First-principles data

HSE06 run on tetragonal AgCuCdSnSe2S2 (space group #81), 2/2 superlattice finished: median ħω of optical transitions = 4.601 eV
PBEsol+DMFT run on Ni6SnSb (space group P-6m2), 1 + 1 superlattice finished: largest screened d-shell local moment in the paramagnetic phase = 0.090 Bohr magnetons, largest instantaneous d-shell moment m_inst = 0.981 Bohr magnetons, m*/m_band = 1.509